ordered Mg0.4Hg0.2Zn0.4Se in #119, at 1.5 gigapascals | LDA+U | atomic volume: 23.6 Å³ per atom